We ran PBEsol+SOC on ordered Hf₀.₇₅Ti₀.₂₅Zn in Im3̄m (remark: doubtful: it includes the strain energy of another functional's geometry) and found that its mixing enthalpy with respect to P4/mmm TiZn and P4/mmm HfZn is 12.65 meV atom⁻¹.